Crystal, Case, Method, Remark, Average distance between the defect H and its 3 neighbouring Zn atoms in a supercell of 72 lattice sites sampled at a single k-point [Å]
wurtzite zinc(II) oxide, "vacancy–H complex (V_O–H_i), charge +1, C3v symmetry", PBEsol at r²SCAN's lattice, the H fills the vacancy, 1.913